First-principles data

Q: What does r2SCAN give for MgGaBr$_3$ (Pnma)?
A: The ε$_∞$ (r2SCAN) is 3.89.

Q: What does a search for surface states (r2SCAN) give for rock-salt gallium mononitride (Fm$\bar{3}$m)?
A: The computed intrusion of empty surface bands into the bulk gap is 0.52 eV, the computed extent of occupied surface states into the band gap is 0.05 eV and the computed total extent of surface states into the band gap is 0.57 eV.

Task: estimate the r2SCAN+rVV10 result for the cubic perovskite BaNbO$_3$(210) surface (Pm$\bar{3}$m).
Answer: work function φ 2.18 eV

Q: What does r2SCAN give for a neutral C vacancy in Nb$_4$CuC$_2$ (P6$_3$/mmc) (under carbon-rich conditions)?
A: The energy of formation is 2.86 eV.